DFT results

| Compound | Case | Method | Remark | Result |
|---|---|---|---|---|
| gaseous Ti(MeCp)H3 | - | PBE0-D3(BJ) | - | dipole moment 2.26 D; HOMO energy -7.53 eV; calculated HOMO-LUMO gap 5.64 eV; zero-point energy 342.7 kJ/mol; standard entropy at 298 K 366 J/(mol K); harmonic wavenumber of the strongest infrared band 1682 cm-1 |
| gas-phase reaction MoO2I2 → MoO2I + I | - | a collision-limit estimate on PBE0-D3(BJ) | not checked against measurements | log10 of an upper bound on the high-pressure rate constant in s⁻¹ (200 °C) -13.7; log10 of an upper bound on the high-pressure rate constant in s⁻¹ (300 °C) -8.3; log10 of an upper bound on the high-pressure rate constant in s⁻¹ (400 °C) -4.6 |
| amorphous In-Ga-Zn-O (In:Ga:Zn = 1:4:1) | O atom (bonded to 3 Ga at 1.89 to 1.93 Å), defect-free, quenched sample 1 | LAK on r²SCAN geometries | such values missed their lab check; a learned potential made the glass | quadrupole coupling C_Q of ¹⁷O 6.12 MHz |
| Y-doped polar orthorhombic ZrO₂ (Pca2₁) with Y on 6.25% of cation sites and charge-compensating vacancies on 1.56% of O sites | (001) film at -3% biaxial strain, one quasi-random Zr30Y2O63 cell, single domain, axis 1 the long one and 3 along the polarization as counted from fluorite | r²SCAN+rVV10 | - | clamped-ion elastic constant C33 443 GPa |
| 5-fold site on the GaF₃(011̄2) surface | top Ga atom (originally bonded to 5 F) carrying 1 Cl (the surface has 1 F fewer), 2.01 nm² cell | r²SCAN+rVV10 | a state may be metastable | Bader charge of the Ga atom 2.17 e; outward displacement of the Ga atom 0.14 Å; length of the Ga atom's shortest bond to the surface 1.86 Å; number of the Ga atom's remaining bonds to the surface 5 |
| NH₂/NH-terminated a-Si₃N₄ (4.3 NH₂ nm⁻², 4.3 NH nm⁻²) | Al atom (bonded to 3 C, and to N of the surface) of intact adsorbed AlEt3, coverage 0.86 per nm² | r²SCAN ΔSCF on r²SCAN+rVV10 geometries | not checked against measurements; one small patch, and a learned potential made the glass; the surface is metastable, as it has a lower form | core-level Al 2p3/2 binding-energy shift (relative to Al bonded to 3 C in gaseous AlEt3) -3.19 eV; initial-state part of the Al 2p3/2 shift (relative to Al bonded to 3 C in gaseous AlEt3) -1.96 eV; final-state (screening) part of the Al 2p3/2 shift (relative to Al bonded to 3 C in gaseous AlEt3) -1.23 eV |
| a-InGaZnO₄ (low density, 5.24 g/cc) | O atom (neighbours Ga at 1.89 Å (which has 4 O), In at 2.05 Å (5 O), In at 2.09 Å (6 O); 3.39 Å from the defect) at interstitial H (charge -1; as H on metal; nearest metals Ga at 1.6 Å, Zn at 2.4 Å, Zn at 2.4 Å, Zn at 2.8 Å and In at 3.0 Å) | r2SCAN | such values missed their lab check; a learned potential made the glass; usually not the lowest form at this charge | quadrupole coupling C_Q of ¹⁷O 5.59 MHz; field-gradient asymmetry η 0.39 |
| gas-phase DI channel e⁻ + GaCl₂I → 2e⁻ + GaClI⁺ + Cl | - | B2GP-PLYP-D3(BJ)//ωB97X-D3(BJ) | not checked against measurements | thermochemical threshold energy at 0 K 11.68 eV |
| alpha-aluminium trifluoride | W_Al | DD-RSH-CAM | spin-orbit coupling matters here, and is left out; less sure for a partly filled d or f shell; a charge may not be stable; an unsure finite-size correction; the host's gap may be too wide | transition level above valence band (-4/-5) 15.48 eV; transition level below conduction band (-4/-5) 0.04 eV |
| vacuum-separated ZrO₂ (1̄11) slab containing 5 cation layers and constructed from the monoclinic structure (space group P21/c) | at -1.5% biaxial strain, bare | r²SCAN+rVV10 | the same calculation in HSE06 missed its lab check; the k-mesh can miss a band edge | ionisation energy (from the bulk band edge, mean of both faces) 7.32 eV |
| an isolated pair of neutral Sc and Lu atoms | lowest electronic state found, spin-unrestricted | scalar-relativistic r²SCAN | - | expectation value of S² (0.7 Å apart) 2.01; expectation value of S² (0.8 Å apart) 2.02; expectation value of S² (0.9 Å apart) 0.00; expectation value of S² (1 Å apart) 0.00; expectation value of S² (1.1 Å apart) 6.01; expectation value of S² (1.2 Å apart) 6.01 |
| SiH₂ adsorbate on a clean CoSi₂(111) substrate ending in a Si/Co/Si trilayer | coverage 0.91 per nm², intact | rev-vdW-DF2 | not checked against measurements | adsorption energy (negative if bound) -3.48 eV |
| amorphous In-Zn oxide (In:Zn = 1:3) | O atom (bonded to 1 In and 3 Zn at 1.96 to 2.12 Å), defect-free, quenched sample 2 | r2SCAN | such values missed their lab check; a learned potential made the glass | quadrupole coupling C_Q of ¹⁷O 3.06 MHz; field-gradient asymmetry η 0.35 |
| bare (110) face of RuAl | Si atom (bonded to N and 3 C; one of 2 alike) of intact adsorbed SiMe3(NHSiMe3), coverage 1.00 per nm² | r²SCAN ΔSCF on r²SCAN+rVV10 geometries | not checked against measurements; at best metastable, as a reacted form is lower | initial-state part of the Si 2p3/2 shift (relative to Si bonded to N and 3 C in gaseous SiMe3(NHSiMe3), after adding the adsorbate-free surface's work function) 1.09 eV |
| anatase-type TiO₂ with a clean exposed (101) plane | ordered monolayer of the phosphonic acid C11H25O4P (R-PO(OH)2 → RPO3H* + H*, R = 11-hydroxyundecyl, H* on a surface anion) | rev-vdW-DF2 | this kind of calculation missed its lab check; at one density or more, protons moved, so the layer isn't quite the equation's product | packing density with the lowest energy per molecule (out of 2.58, 3.45 and 5.17) 2.58 molecules/nm² |
| gas-phase reaction SiH3(NEt2) + H2O → SiH3(OH) + HNEt2 | - | ωB97M(2)//PBE0-D3(BJ) | not checked against measurements; the barrier from the reactants' complex may be much higher | activation enthalpy at 298 K (one step, from separated reactants) 65.8 kJ/mol |